DFT results

r2SCAN+rVV10 on rev-vdW-DF2 geometries run on pristine (111) facet of Al, ordered monolayer of the sulfonic acid C10H5F17O3S (R-SO3H → RSO3* + ½ H2, R = 1H,1H,2H,2H-perfluorodecyl), 1-molecule cell, 2.42 molecules/nm² (remark: not checked against measurements; a thicker slab binds a little more weakly) finished: reaction energy per molecule relative to the uncoated surface and gas-phase molecules (negative = favorable) = -2.76 eV
DFT-PBEsol run on rock-salt CTa, Au_Ta (remark: not checked against measurements) finished: defect relaxation volume = 3.8 Å³, strain derivative of the formation energy under tensile biaxial strain in the (001) plane = -136 meV/%, strain derivative of the defect formation energy under uniaxial tension along [100] = -58 meV/%
DFT-r2SCAN run on Mo at the Σ5 (210)[001] symmetric tilt grain boundary in bcc W, areal solute density 1.11 atoms/nm² (remark: this method missed its lab check) finished: segregation energy at the most stable site, relative to the most stable site in bulk W (negative = bound) = -0.23 eV
DFT-r2SCAN run on Ni interstitial in a-SrTiO3, q = 0, average of the lowest-energy sites of the cells (remark: not checked against measurements; a learned potential made the glass) finished: dissolution energy relative to bulk Ni = 1.59 eV, E_sol (ref. free Ni atom) = -3.00 eV
r2SCAN ΔSCF run on bixbyite In2O3 (space group Ia-3, no. 206), (O_i + Zr_In) complex, charge -1, on the In site with 6 O at 2.13 to 2.23 Å, atom: Zr with 7 O at 2.02 to 2.37 Å, part of the defect (remark: such values missed their lab check, which had only other elements) finished: Zr 3d core-level shift with respect to Zr_In in the +1 charge state = -1.10 eV, initial-state Zr 3d binding-energy shift with respect to the Zr_In defect with charge +1 = -1.09 eV, final-state component of the Zr 3d CLS (vs. Zr_In with q = +1) = -0.01 eV
DFT-HSE06 run on cubic O3Y2 (space group Ia-3, no. 206), (H_i + H_i) complex, charge -1, spin 1/2, about C3 symmetry, nucleus: O with 4 Y at 2.25 to 2.31 Å and 1 H at 2.53 Å, 2.53 Å from the atom with the most spin, mean of 3 alike (remark: this charge is never the stable one) finished: principal component of A(¹⁷O) with the smallest absolute value = -4.55 MHz, ¹⁷O A-tensor eigenvalue of intermediate magnitude = -4.63 MHz, ¹⁷O A-tensor eigenvalue of largest magnitude = -27.5 MHz, A_iso^core(¹⁷O) = 6.30 MHz
ωB97M-V//r2SCAN+rVV10 run on bare monoclinic WO3(001), reaction H2O → OH* + H* (dissociative adsorption), surface supercell of 1.08 nm² (remark: not checked against measurements) finished: E_ads before reaction (negative = bound) = -1.17 eV, product energy referenced to the separated reactants = -0.13 eV, best-site reaction energy, separated reactants to product (best of the sites found) = -0.30 eV
r2SCAN+rVV10 run on diamond(100)-(2×1), with one H on each dimer atom, etch step (*C)2(*CH)CH + H(g) → (*C)2CH2 + *CH• (H• breaking the C-C dimer bond), 1.01 nm² cell finished: new C–H bond length in the product = 1.09 Å